| crystal | space group | functional | remark | formation enthalpy [eV per atom] |
|---|---|---|---|---|
| AlBiTe | Pnma | PBEsol+D3 | doubtful: it includes the strain energy of another functional's geometry | -0.2 |
| Au2MgCaSi2 | P-3m1 | mBEEF | doubtful: it includes the strain energy of another functional's geometry | -0.5 |
| AlMo2Ni3 | P4/mmm | LDA | doubtful: it includes the strain energy of another functional's geometry | -0.2 |
| SrYMg4Ir2 | Amm2 | LDA | doubtful: it includes the strain energy of another functional's geometry | -0.3 |
| IrCu4Al2 | R-3m | PBEsol | - | -0.1 |
| UPtGa5 | P4/mmm | SevenNet-l3i5 (machine-learned potential) | - | -0.4 |
| Pt3TeS3Se2 | P3m1 | HSE06+D3(BJ) | doubtful: it includes the strain energy of another functional's geometry | -0.4 |
| ZnPb2CdO4 | Imm2 | r2SCAN+rVV10 | - | -1.2 |
| CdAu2SiS2Se2 | Fmm2 | BLYP+D3 | - | -0.4 |
| CuLaO3 | R-3c | PBEsol | - | -2.1 |
| AlSc6LaN8 | C2/m | r2SCAN | - | -1.9 |
| NbNi2 | P63/mmc | SevenNet-l3i5 (machine-learned potential) | - | -0.2 |